DFT results

GaN(0001), with three F for every four top Ga atoms, etch step *GaF2 + *N + HF(g) + HF(g) → *GaF2-F + *N-H + HF(g) (HF splitting its H-F bond over GaF2 and N, with a second HF as the proton's relay), 1.05 nm² cell by HSE06-D3(BJ)//r2SCAN+rVV10 (remark: not checked against measurements; other bonds change too; the polar slab has an unscreened field; the product isn't quite the equation's) -> overall reaction energy, separated reactants to separated products -0.26 eV, energy of the adsorbed products relative to the separated reactants, before desorption -0.56 eV, E_des of the gaseous product 0.31 eV
bare (010) surface of NiSi (space group Pnma, b < a and b < c), W atom (in Cl4W; bonded to 4 Cl, and to Si and 2 Ni of the surface) of reacted WCl6 (split into Cl4W (on Ni and Si) and 2 × Cl (on Si)), adsorbate coverage of 0.89 per nm² by r2SCAN on r2SCAN+rVV10 geometries (remark: the thin slab distorts; the surface is metastable, as it has a lower form; other products may be lower) -> ground-state q_Bader(W) 1.49 e, W Bader charge (core-hole state, incl. hole charge) 0.98 e, core-hole-induced increase in the adsorbate's Bader electron count (overestimates CT) 1.33
polar orthorhombic (Pca21) HfO2 with Mg on 3.12% of the cation sites and compensating vacancies on 1.56% of the O sites, (111) film at +3% biaxial strain, one quasi-random Hf31MgO63 cell, uniform polarization reversal with oxygen crossing the cation planes, through Pbcm by DFT (LDA) (remark: the same calculation in r2SCAN+rVV10 missed its lab check; real films switch at far lower fields) -> intrinsic coercive field for forward switching, from the steepest slope of the energy path 20.9 MV/cm, ideal coercive field from the steepest point of the switching energy profile, backward 19.6 MV/cm
bare W(110), tetrakis(dimethylamido)hafnium adsorbed on a full inhibitor layer of butyl(dimethylamino)dimethylsilane (bound by SiMe2(nBu)(NMe2) → SiC8H20N* + ½ H2; 2.0 per nm²), 1.48 nm² cell by optB88-vdW//r2SCAN+rVV10 (remark: not checked against measurements) -> molecular ΔE_ads (negative for binding) -1.21 eV
α-cristobalite SiO2(101) with 4.9 single silanols per nm², B atom (bonded to 3 Br, and to O of the surface) of intact adsorbed BBr3, coverage 0.61 per nm² by r2SCAN+rVV10 -> distance from B to its nearest bonded Br neighbour 1.98 angstrom, largest bond length d(B–Br) 2.02 angstrom, r(B_ads–O_surf) 1.55 angstrom, height along the surface normal, measured from the adsorbate-free slab's topmost heavy atom 1.4 angstrom
bare Si(100)-p(2×2), buckled-dimer reconstruction, reaction Ti(NMe2)4 → Ti(NMe2)3* + NMe2* (dissociative adsorption), 1.18 nm² simulation cell by r2SCAN+rVV10 (remark: this method missed its lab check on barriers; a lower path may exist; crowded by its periodic images) -> ΔE‡ (from the adsorbed state) 0.20 eV, TS energy vs. separated reactants -3.29 eV, reverse activation energy 0.54 eV
the gas-phase dissociation InCl2(OH2)⁺ → InCl(OH2)⁺ + Cl by ωB97M-V//ωB97X-D3(BJ) (remark: not checked against measurements) -> energy change on dissociation at 0 K 3.47 eV
near-interfacial V_O in an amorphous HfO2/SiO2 bilayer, both layers amorphous, 5.5 Å into the amorphous HfO2 from interface 1, total charge 0, reaction: the O vacancy + H2 → 2 H on its cations by r2SCAN+rVV10 (remark: one path at one site in one model; not checked against measurements) -> initial-state energy relative to the isolated neutral site and gas-phase H2 0.28 eV, saddle-point energy relative to the neutral site and H2 at infinite separation 0.35 eV, FS energy referenced to the separated reactants, neutral site and gas-phase H2 -1.91 eV
the aqueous oxidation of the Si-Sn bond of SiH3-SnH3 (a cluster model of SiGeSn) by H2O2, 3 further explicit waters, etchant at 1 mol/L, multistep oxidation by DLPNO-CCSD(T)/CBS//B3LYP-D4 plus ωB97M-V/SMD solvation (remark: this method missed its lab check) -> Gibbs energy of activation at 25 °C taken as the largest increase from the reactants or any preceding minimum 121.4 kJ mol⁻¹, lg(k/s⁻¹) per bond from Eyring theory at 25 °C and c(etchant) = 1 mol/L -8.5
non-crystalline HfO2 with 6.7 surface OH groups per square nanometer, reaction [C6H6N]* + HfCl4 → Cl* + [C6H6N]HfCl3 at a full inhibitor layer of aniline (bound by aniline + OH* → C6H6N* + H2O; 4.2 per nm²), less one molecule per cell,, 1.19 nm² periodic slab model by optB88-vdW//r2SCAN+rVV10 (remark: not checked against measurements; from a constrained structure, not a true saddle; one patch of a glass that a learned potential made; the products lie above the transition state) -> apparent activation energy relative to the separated reactants -0.27 eV
Ni(cyclo[CCHCHCHCH]) adsorbed on Al/Ni-terminated NiAl(110) precovered with 3.2 I per nm², periodic surface cell of 0.94 square nanometres by RPBE//rev-vdW-DF2 (remark: the same calculation in rev-vdW-DF2 missed its lab check on clean surfaces) -> ΔEf (vs. Ni(s), CH4(g), H2(g)) 7.91 eV
the gas-phase silylation RuF5 + SiH4 → Ru(SiH3)F4 + HF by PW6B95-D3(BJ)//ωB97X-D3(BJ) (remark: not checked against measurements; spin-contaminated; a species has a lower, rearranged form; a species is a high-lying doublet, not what would really form) -> heat of reaction ΔH at 298 K -117.7 kJ mol⁻¹
cluster of 3 Rh atoms on TiN(111) where the next N layer is replaced in full by O, energetically best arrangement flat on the substrate by r2SCAN+rVV10 (remark: an idealized termination) -> shortest Rh-Rh bond length in the cluster 2.44 angstrom, shortest adsorbate–O(surface) distance 1.95 angstrom, sum of the Bader charges of the cluster atoms 0.71 e, ms of the cluster (Hirshfeld, net) 1.0 μ_B, cluster–substrate binding energy excluding the relaxation of the detached cluster (positive = bound) 3.05 eV
a-In–Ga–Zn–O with cation ratio In:Ga:Zn = 1:2:1, O atom (bonded to 1 In and 2 Ga at 1.83 to 2.16 Å), undefected host, quenched structure no. 3 by r2SCAN with semicore states (remark: such values missed their lab check; a learned potential made the glass) -> oxygen-17 quadrupolar coupling C_Q 5.32 MHz
the gas-phase dissociative ionization e⁻ + AlMe2(NEtMe) → AlMe(NEtMe)⁺ + CH3 + 2 e⁻ by ωB97M-V//ωB97X-D3(BJ) (remark: not checked against measurements) -> thermochemical threshold Eth(0 K) 9.42 eV
gaseous Mn(CO)5⁺, singlet, cation of: pentacarbonylmanganese by ωB97X-D3(BJ) -> distance from the Mn centre to the nearest ligand C atom 1.857 angstrom, center-to-ligand d_max(Mn–C) 1.926 angstrom, smallest angle subtended at manganese by two bonded carbon atoms 90 deg, θ_max(C–Mn–C) 178 deg
bare Mo(110) versus amorphous Si3N4 with 4.3 F and 4.3 NH per nm², initial uptake of MoCl5 after the inhibitor (dimethylamino)trimethylsilane (100 Pa; a layer with a one-molecule gap in each cell wherever it stays), precursor at 10 Pa by transition-state theory on rev-vdW-DF2//r2SCAN+rVV10 (no better than guessing on published processes) (remark: this method missed its lab check on sticking probabilities; first steps on ideal surfaces, not a film's selectivity; one patch of a glass that a learned potential made; the limits are for a further step that takes 1 s or no time; the slab has a lower form; this approach missed its lab check on selectivity; uptake on Mo(110) may be too high) -> lower limit of log10 of the uptake rate on Mo(110) over that on fluorinated Si3N4 (250 °C) 1.5, lower limit of log10 of the uptake rate on Mo(110) over that on fluorinated Si3N4 (400 °C) 2.2, lower limit of log10 of the uptake rate on Mo(110) over that on fluorinated Si3N4 (550 °C) 2.5, upper limit of log10 of the uptake rate on Mo(110) over that on fluorinated Si3N4 (250 °C) 4.8, upper limit of log10 of the uptake rate on Mo(110) over that on fluorinated Si3N4 (400 °C) 4.7, upper limit of log10 of the uptake rate on Mo(110) over that on fluorinated Si3N4 (550 °C) 4.6
O_ad on Cp/Rh(111) with a Cp surface density of 1.9 nm⁻², periodic surface cell of 1.57 square nanometres by rev-vdW-DF2 (remark: this method missed its lab check on clean surfaces; the clean surface's cell may differ in width) -> coverage-induced change in adsorption energy from the clean surface (positive if weaker) -0.02 eV
non-crystalline InGaZnO4 formed by cooling at 270 kelvin per picosecond, O atom (bonded to 1 In, 1 Ga and 2 Zn; 2.73 Å from the defect) at interstitial H (charge -1; as a hydroxyl; nearest metals Zn at 2.3 Å, In at 2.5 Å, In at 2.6 Å, In at 2.7 Å and In at 2.9 Å) by DFT-r2SCAN (remark: not checked against measurements; a learned potential made the glass; metals trap two of the electrons, and in HSE06 such forms are almost never as stable as charge +1; without the cell's charged background, about 0.2 eV higher per unit of positive charge; with the core hole its sign may differ) -> O 1s binding energy shift in the initial-state approximation, relative to the O mean in the pristine film 0.11 eV, initial-state ΔBE(O 1s) vs. the same atom without the defect -0.13 eV
ZrSiO4 [I41/amd], interstitial Cu, in the growth that favours it most, with chemical potentials relative to the elements of 0 eV for Cu by r2SCAN with HSE06 band edges + a polaron self-interaction correction (remark: a lower state may be missing; not checked against measurements) -> defect formation energy of the 0 charge state for EF at the valence band edge 4.95 eV
the reaction Al(C2H5)(CH3O)* → Al(CH3O)* + C2H5* on Al-terminated Al3Ta(110) by RPBE//rev-vdW-DF2 -> energy barrier for the surface reaction from the adsorbed initial state 1.15 eV
gaseous Mo(SiH3)Cl3 by ωB97M-V//ωB97X-D3(BJ) -> 2S+1 (ground state) 3
amorphous Ga-Zn oxide (Ga:Zn = 5:1), O atom (bonded to 3 Ga; 3.17 Å from the defect) at an O vacancy holding one H (charge -1; as H on metal; the missing O was bonded to 2 Ga and 2 Zn; nearest metals Ga at 1.4 Å, Ga at 1.7 Å, Ga at 2.1 Å, Ga at 3.0 Å and Ga at 3.6 Å) by DFT-r2SCAN (remark: such values missed their lab check; a learned potential made the glass; metals trap two of the electrons, and in HSE06 such forms are almost never as stable as charge +1) -> oxygen-17 quadrupolar coupling C_Q 5.63 MHz, quadrupolar asymmetry parameter ηQ 0.43
H2/anatase-TiO2(101), clean surface, undissociated, 0.86 molecules/nm² by rev-vdW-DF2//r2SCAN+rVV10 -> adsorption energy, negative when adsorption is favourable -0.12 eV
cubic Nb [Im-3m], substrate-free layer, 1.17 nm thick, parallel to the (110) plane, conduction along [001] at 300 K, 5 atomic planes thick by RPBE on rescaled r2SCAN geometries (remark: not checked against measurements) -> G_ball/W 24.7 G₀/nm, G_ballistic/A 1.62 ×10¹⁵ S/m², (G_bal/A)/(G_bal/A)_bulk 0.855, conductivity relative to bulk at the same constant relaxation time 0.797
first intermediate in the aqueous cleavage of the Ge-Si bond of Ge(SiH3)(OH)2-SiH3 (a cluster model of SiGe) by water, 3 further explicit waters, in pure water, associative path; at this point: adduct by B3LYP-D4/C-PCM -> interatomic distance r(Ge-Si) for the bond to the departing group 2.398 angstrom
solution-phase equilibrium C3H3N2⁻ + [Hg(H2O)6]²⁺ ⇌ [Hg(C3H4N2)(OH)(H2O)2]⁺ + 3 H2O (solvent: water), ligand, in any protonation state: imidazole by r2SCAN-D4/SMD//B3LYP-D4 with 12 explicit outer waters (remark: the same calculation in ωB97M-V/SMD missed its lab check; the method's mean absolute error on like measurements is 1.9 log units) -> log K for binding at 25 °C 20.3
H-passivated Si0.5Ge0.5(100)-2×1 surface with one H atom per dimer atom, band of the Mo-Si stretch of Si bonded to two Ge, Mo and Si (mixed with the motion of the slab's own bonds; one mode per cell) at the reacting site after the step Si-H* + MoO2Cl2 → Si-MoO2Cl* + HCl, slab model with a cell area of 1.2 nm² by DFT-PBEsol (remark: not checked against measurements; one random arrangement of the alloy; the product may have lower forms; less sure, as it couples to atoms that were held; rough, from few k-points) -> integrated IR absorption intensity per cell, summed over both in-plane polarisations 13 km/mol
gaseous GeCl3OCH3 by ωB97X-D3(BJ) -> electric dipole moment 1.75 D
gaseous SiMe2(OEt)2⁺, doublet, cation of: diethoxydimethylsilane by ωB97X-D3(BJ) -> distance from the Si centre to the nearest ligand C atom 1.841 angstrom, center-to-ligand d_max(Si–C) 2.150 angstrom, center–ligand internuclear distance R(Si–O) 1.593 angstrom, angle C-Si-C 100 deg, smallest carbon–silicon–oxygen angle 100 deg, largest carbon–silicon–oxygen bond angle 120 deg
cleavage reaction N2H4(a) → 2 NH2(a) on the NH-covered Ru(0001) facet (9.8 NH per square nanometre), periodic surface cell of 1.02 square nanometres by rev-vdW-DF2 (remark: not checked against measurements; the layer rearranges into a higher form than its reference, and a lower one may exist) -> ΔE_rxn (species adsorbed separately) -1.07 eV
loss of one H atom from adsorbed CNC(CH3)NCHO to the Ir(111) surface, leaving CNC(CH3)NCO* and H* by harmonic transition-state theory on rev-vdW-DF2 (remark: this method missed its lab check on barriers) -> log10 k_fwd (s⁻¹) at 200 °C 6.4, log10 k_fwd (s⁻¹) at 300 °C 7.5, log10 k_fwd (s⁻¹) at 400 °C 8.4, log10 of the reverse reaction rate per site in s⁻¹ at unit coverages and 300 °C 3.5